Simulation summary

- Cu2InAlSSe3 (P1): B3PW91 calculated largest energy gap near the Fermi level 1.823 eV, calculated electronic gap between occupied and empty levels 1.823 eV